Computed values

- splitting of a free AlCl2Br molecule into neutral AlCl2 and Br fragments: CCSD(T)//ωB97X-D3(BJ) (remark: not checked against measurements) BDE(0 K) 4.25 eV
- the gas-phase dissociation MoOFCl → MoOCl + F: r2SCAN-D4//ωB97X-D3(BJ) (remark: not checked against measurements) BDE(0 K) 5.68 eV
- reaction (SiCl3)2O(g) → SiCl3O(g) + SiCl3(g), parent molecule: hexachlorodisiloxane: B2GP-PLYP-D3(BJ)//ωB97X-D3(BJ) (remark: not checked against measurements) BDE(0 K) 5.97 eV
- the gas-phase dissociation NiClBr → NiCl + Br: CCSD(T)//ωB97X-D3(BJ) (remark: not checked against measurements) BDE(0 K) 3.35 eV
- gas-phase dissociation TiCp2Cl2 → TiCpCl2 + Cp: ωB97M-V//ωB97X-D3(BJ) (remark: not checked against measurements) BDE(0 K) 2.15 eV
- splitting of a free AsO2Br molecule into neutral AsO2 and Br fragments: r2SCAN-D4//ωB97X-D3(BJ) (remark: not checked against measurements) BDE(0 K) 2.10 eV
- the gas-phase dissociation Ga(dmae) → Ga + dmae, dmae: 2-dimethylaminoethoxo: r2SCAN-D4//ωB97X-D3(BJ) (remark: not checked against measurements) BDE(0 K) 4.16 eV
- the gas-phase dissociation n-Si4H10 → SiH3SiHSiH2SiH3 + H, parent molecule: tetrasilane: PBE0-D3(BJ)//ωB97X-D3(BJ) (remark: not checked against measurements) BDE(0 K) 3.46 eV